{"formula": "ZrO2(-111) (monoclinic, hydroxylated, bridging OH at 4.5 nm⁻²)", "case": "surface Zr atom (bonded to 6 O, and to Cl of the adsorbate; 1.5 Å below the adsorbate-free surface's top heavy atom; one of 2 alike) beside intact adsorbed TiCl4, adsorbed at a surface density of 0.75 × 10¹⁴ per cm²", "xc": "r2SCAN ΔSCF on r2SCAN+rVV10 geometries", "remark": "its lab check passed, but had no case like this; its calibration, in a metal, may not carry over; a bond of the surface opens; less sure for a transition metal in a compound", "binding energy Eb of the zirconium 3d5/2 level with respect to the vacuum level of the surface without adsorbates (calibrated to one measured line) [eV]": 186.25}